First-principles data

[r²SCAN+rVV10] Mo4O4(PO4)5 [Cc]: cell volume per atom = 14.2 Å³/atom